Computed values

GeBiGaTe4 in I-4m2 by GGA-PBE => formation energy -0.03 eV/atom
tin monoselenide (SnSe), 2D slab by rSCAN => calculated band gap 1.50 eV
rhombohedral ordered Cs$_{0.5}$K$_{0.5}$F in R-3m, No. 166 by PW91 => electron effective mass 0.47 m_e
Rb2PbCdCl6 in P4/mmm by GGA-PBEsol => electron effective mass 0.38 m_e
hexagonal AlBe in P-6m2, No. 187 by LDA => lattice constant a 2.688 Å, lattice constant c 3.923 Å, density 2.434 g/cm³, mean distance to the nearest neighbour 2.501 Å, shortest distance from Be to its first shell of neighbours 2.501 Å, longest distance from Be to its first shell of neighbours 2.688 Å
tetragonal ordered Ba$_{0.5}$Sr$_{0.5}$TiO$_{3}$ in P4/mmm, No. 123, +1% uniaxial strain along [001] by GGA-PBEsol => mean transverse strain -0.242 %
Mg2TiGeO6 in R3, -1.6% biaxial strain in the (10-10) plane by PBE+U => electron effective mass 1.41 m_e
Cu5Co3 in Im-3m by GGA-PBEsol => lowest optical phonon at the zone centre (negative if imaginary) -83.01 cm⁻¹